Calculations on Sc on Zr's site in monoclinic ZrO2 (space group P21/c) (charge 0, spin 1/2, about C1 symmetry, nucleus: Zr with 7 O at 2.04 to 2.24 Å, 2.17 Å from the atom with the most spin) with HSE06 hybrid DFT (remark: a lower, rearranged state exists; the isotropic part is numerically unsure by about 3 MHz; the isotropic part lacks core polarization) yield a principal ⁹¹Zr hyperfine value (smallest in size) of 10.3 MHz, a principal ⁹¹Zr hyperfine value (middle in size) of 11.1 MHz and a principal ⁹¹Zr hyperfine value (largest in size) of 12.5 MHz.